crystal, system, theory, remark, "E_seg,min (from a substitutional site in bulk NiSi₂, negative if bound) [eV]"
P substituting for Ni at the Σ5 (210)[001] symmetric tilt grain boundary in fluorite NiSi2, one solute atom per 1.30 nm², RPBE, "not checked against measurements; a lower, rearranged form isn't counted", -1.37